Calculated properties

| Crystal | Case | Functional | Remark | Result |
|---|---|---|---|---|
| Ti at the coincidence interface of Cu(111) with C-terminated 3C-SiC(-1-1-1) | one solute atom per 0.72 nm², matched at 13:9 surface cells, rotated by 13.9°, SiC strained by -1.4% and -1.4% | DFT-PBEsol | not checked against measurements; an idealized interface, with no sites tried inside the SiC | segregation energy from a substitutional site in bulk Cu (negative if bound) (most stable site) -1.96 eV |
| interfacial Cl in the Cu(111)/Si3N4(0001) coincidence interface (beta polymorph of Si3N4) | solute coverage 1 atom per 0.50 nm², 9:1 coincidence cell, 0° rotation, Si3N4 strained -0.3% and -0.3% | DFT-r2SCAN | not checked against measurements; an idealized interface, with no sites tried inside the Si3N4 | segregation energy from a substitutional site in bulk Cu (negative if bound) (most stable site) -1.59 eV |
| Mg impurity at the Σ9 (221)[1-10] symmetric tilt grain boundary in face-centered cubic Cu | one impurity atom per 0.77 nm² | RPBE | the same calculation in r2SCAN missed its lab check | segregation energy from a substitutional site in bulk Cu (negative if bound) (most stable site) -0.27 eV |
| Cu(111)/bcc Ta(110) CSL heterointerface containing Hf | one solute per 0.78 nm² of interface, lattice-matched at 14:10 surface cells with a 10.2° twist, mismatch strain of 3.1% and -2.7% taken up by Ta | DFT-r2SCAN | not checked against measurements; an idealized interface, with no sites tried inside the Ta | segregation energy from a substitutional site in bulk Cu (negative if bound) (most stable site) -0.38 eV |
| Zn segregant at the N-terminated Cu(111)/TiN(111) coincidence interface | solute replacing Cu, d = 0.8 Å from the interface plane, solute density 1/0.66 nm⁻², coincidence cell 4:3, twist 30°, ε(TiN) = -2.4%, -2.4% | DFT-r2SCAN | not checked against measurements; an idealized interface, with no sites tried inside the TiN | segregation energy from a substitutional site in bulk Cu (negative if bound) 0.01 eV |
| Ru segregant at the N-terminated Cu(111)/WC-type TaN(0001) coincidence interface | solute coverage 1 atom per 0.66 nm², 4:3 coincidence cell, 30° rotation, TaN strained -0.6% and -0.6% | DFT-PBEsol | not checked against measurements; an idealized interface, with no sites tried inside the TaN | segregation energy from a substitutional site in bulk Cu (negative if bound) (most stable site) -0.31 eV |
| titanium at the commensurate interface between Cu(111) and the Ta-terminated (0001) surface of trigonal Ta2N | solute replacing Cu, d = 3.2 Å from the interface plane, solute density 1/0.72 nm⁻², coincidence cell 13:9, twist 13.9°, ε(Ta2N) = -1.2%, -1.2% | DFT-r2SCAN | not checked against measurements; an idealized interface, with no sites tried inside the Ta2N | segregation energy from a substitutional site in bulk Cu (negative if bound) -0.21 eV |
| Cl segregated to the coincidence interface between Cu(111) and Al-terminated wurtzite AlN(0001) | solute coverage 1 atom per 0.72 nm², 13:9 coincidence cell, 13.9° rotation, AlN strained -2.2% and -2.2% | DFT-PBEsol | not checked against measurements; an idealized interface, with no sites tried inside the AlN | segregation energy from a substitutional site in bulk Cu (negative if bound) (most stable site) -1.59 eV |
| Al segregated to the coincidence interface between Cu(111) and Ti(0001) | substituting on the most open Cu site, one solute atom per 0.66 nm², matched at 4:3 surface cells, rotated by 30°, Ti strained by -0.6% and -0.6% | DFT-r2SCAN | not checked against measurements; an idealized interface, with no sites tried inside the Ti | segregation energy from a substitutional site in bulk Cu (negative if bound) 0.08 eV |